LAK on r²SCAN geometries predicts that an O atom (bonded to 1 Ga and 2 Zn; 3.36 Å from the defect) at an O vacancy holding one H (charge -1; as H on metal; the missing O was bonded to 1 Ga and 3 Zn; nearest metals Zn at 1.9 Å, Zn at 2.0 Å, Ga at 2.1 Å, Zn at 2.7 Å and Ga at 2.8 Å) in amorphous 1:3:6 indium-gallium-zinc oxide (remark: such values missed their lab check; a learned potential made the glass; metals trap two of the electrons, and in HSE06 such forms are almost never as stable as charge +1) has an electric quadrupole coupling constant C_Q of the O-17 nucleus of 4.59 MHz. r²SCAN predicts that an O atom (of a hydroxyl; neighbours In at 2.17 Å (which has 5 O), In at 2.19 Å (6 O); H at 0.979 Å; 0.98 Å from the defect) at an O vacancy holding two H (charge +2; as one H on metal and a hydroxyl; the missing O was bonded to 2 Ga; nearest metals Ga at 1.8 Å, Ga at 2.0 Å, Ga at 2.7 Å, In at 3.3 Å and In at 3.5 Å) in amorphous In-Ga-O with In:Ga = 1:2 (remark: such values missed their lab check; a learned potential made the glass; the sign means little, as η is near 1) has an electric quadrupole coupling constant C_Q of the O-17 nucleus of -5.18 MHz and a quadrupolar asymmetry parameter η_Q of 0.85. LAK on r²SCAN geometries gives an O atom (bonded to 2 In and 2 Zn; 3.59 Å from the defect) at an O vacancy holding one H (charge -1; as H on metal; the missing O was bonded to 2 In and 2 Zn; nearest metals In at 1.9 Å, Zn at 2.1 Å, Zn at 2.1 Å, In at 2.2 Å and Zn at 3.5 Å) in amorphous In-Zn-O with In:Zn = 1:2 (remark: such values missed their lab check; a learned potential made the glass; it may ionize in a larger cell; metals trap two of the electrons, and in HSE06 such forms are almost never as stable as charge +1) an electric quadrupole coupling constant C_Q of the O-17 nucleus of 1.45 MHz. HSE06 on r²SCAN geometries gives an O atom (bonded to 3 In and 1 Ga; 2.47 Å from the defect) at interstitial H (charge +1; as a hydroxyl; nearest metals Ga at 2.5 Å, In at 2.5 Å, In at 2.6 Å, In at 2.6 Å and In at 3.1 Å) in amorphous In-Ga-O with In:Ga = 3:1 (remark: such values missed their lab check; a learned potential made the glass) an electric quadrupole coupling constant C_Q of the O-17 nucleus of -2.85 MHz. LAK on r²SCAN geometries gives an O atom (bonded to 1 In and 3 Ga; 2.92 Å from the defect) at an O vacancy holding one H (charge +1; as H on metal; the missing O was bonded to 3 Ga; nearest metals Ga at 2.0 Å, Ga at 2.1 Å, Ga at 2.2 Å, In at 3.5 Å and In at 3.7 Å) in amorphous In-Ga-O with In:Ga = 1:5 (remark: such values missed their lab check; a learned potential made the glass; the sign means little, as η is near 1) an electric quadrupole coupling constant C_Q of the O-17 nucleus of -2.48 MHz. LAK on r²SCAN geometries predicts that an O atom (bonded to 1 In, 1 Ga and 2 Zn; 3.37 Å from the defect) at two interstitial H from a split H2 (charge 0; as one H on metal and a hydroxyl; the metals nearest to either H are Zn at 1.6 Å, Ga at 2.4 Å, Zn at 2.5 Å, Ga at 2.6 Å and Zn at 2.7 Å) in low-density amorphous InGaZnO4 (5.53 g/cm³) (remark: such values missed their lab check; a learned potential made the glass) has an electric quadrupole coupling constant C_Q of the O-17 nucleus of 3.81 MHz. r²SCAN gives an O atom (bonded to 2 In and 2 Ga; 2.94 Å from the defect) at an O vacancy holding one H (charge +1; as H on metal; the missing O was bonded to 2 In and 2 Ga; nearest metals Ga at 1.8 Å, In at 2.2 Å, Ga at 2.3 Å, In at 2.4 Å and Ga at 3.4 Å) in amorphous In-Ga-O with In:Ga = 2:1 (remark: such values missed their lab check; a learned potential made the glass; the structure isn't a minimum in HSE06; the sign means little, as η is near 1) an electric quadrupole coupling constant C_Q of the O-17 nucleus of 2.45 MHz and a quadrupolar asymmetry parameter η_Q of 0.92. LAK on r²SCAN geometries predicts that an O atom (neighbours Ga at 1.81 Å (which has 4 O), Ga at 1.86 Å (4 O); 3.0 Å from the defect) at interstitial H (charge -1; as H on metal; nearest metals In at 1.8 Å, Zn at 1.9 Å, Ga at 2.3 Å, In at 2.6 Å and In at 3.5 Å) in amorphous 2:3:1 indium-gallium-zinc oxide (remark: such values missed their lab check; a learned potential made the glass; usually not the lowest form at this charge; includes a lasting rearrangement of the glass) has an electric quadrupole coupling constant C_Q of the O-17 nucleus of -4.04 MHz and a quadrupolar asymmetry parameter η_Q of 0.83.